DFT results

* Sc2MoO6 (space group I-42m): TM formation enthalpy -2.85 eV atom⁻¹
* YCuAl5 (space group P4/mmm): DFT (r2SCAN) formation enthalpy -0.30 eV atom⁻¹
* Ti5Pd (space group P4/mmm): hybrid DFT (HSE06) formation enthalpy -0.20 eV atom⁻¹
* HfSnS2Se2 (space group Pm): DFT-LDA (remark: doubtful: it includes the strain energy of another functional's geometry) formation enthalpy -0.90 eV atom⁻¹
* Hf2MoPd (space group P4/mmm): DFT (PBEsol) formation enthalpy -0.45 eV atom⁻¹
* Cd3BAsO3 (space group P6_3/mmc): SevenNet-l3i5 (machine-learned potential) formation enthalpy -1.05 eV atom⁻¹
* rock-salt BAs: DFT (r2SCAN) formation enthalpy 0.92 eV atom⁻¹
* GaSc3SeTe5 (space group Pm): SCAN+rVV10 (remark: doubtful: it includes the strain energy of another functional's geometry) formation enthalpy -1.11 eV atom⁻¹
* LaNiB2 (space group Amm2): DFT (PBEsol) formation enthalpy -0.23 eV atom⁻¹
* TiTaSi2 (space group P2/m): r2SCAN+SOC formation enthalpy -0.16 eV atom⁻¹
* ordered GaP0.8Sb0.2 (space group I-4m2): DFT (r2SCAN) formation enthalpy -0.42 eV atom⁻¹
* ZrRu3B (space group Pm-3m): MS1 formation enthalpy -0.48 eV atom⁻¹
* SnPb3SSe3 (space group R3m): DFT (PBEsol) formation enthalpy -0.52 eV atom⁻¹
* RhSn2 (space group Fm-3m): N12 formation enthalpy -0.49 eV atom⁻¹
* ordered GaTe0.5S0.5 (space group C2/m): rVV10 formation enthalpy -0.50 eV atom⁻¹
* TaNiGa (space group P-62m): DFT (PBEsol) formation enthalpy -0.37 eV atom⁻¹